{"compound": "monoclinic manganese(II) arsenate", "space_group": "P21/c, no. 14", "method": "r²SCAN+U", "electron density of states mass [m_e]": 0.24, "effective density of conduction states at 300 K [per cm³]": 3e+18, "distance to the next conduction band of its spin [eV]": 1.85, "distance to the conduction bottom of the other spin [eV]": 0.22, "hole mass [m_e]": 3.8, "hole density of states mass [m_e]": 5.6}
{"compound": "monoclinic C8H5F", "space_group": "P21, no. 4", "method": "r²SCAN + spin-orbit coupling", "valence spin splitting [meV]": 0.00, "conduction spin splitting [meV]": 0.00}
{"compound": "Na6O(PO4)I", "space_group": "F-43m", "method": "r²SCAN", "mean electron mass [m_e]": 0.43}
{"compound": "orthorhombic Ge2Ni3", "space_group": "Pnma, no. 62", "method": "r²SCAN", "electrons per atom (filled shells, Ni 3d)": 8.9, "band centre from the Fermi level (filled shells, Ni 3d) [eV]": -2.28, "electrons per atom (filled shells, Ge 4s)": 1.5, "band centre from the Fermi level (filled shells, Ge 4s) [eV]": -9.48, "electrons per atom (filled shells, Ge 4p)": 3.0, "band centre from the Fermi level (filled shells, Ge 4p) [eV]": -4.34}